Computed values

Calculations on In2Ga2N3As [Pmm2] (+1.5% biaxial strain in the (100) plane) with DFT-PBEsol yield a longest distance from N to its first shell of neighbours of 2.190 Å and a strain normal to the (100) plane of -1.326 %.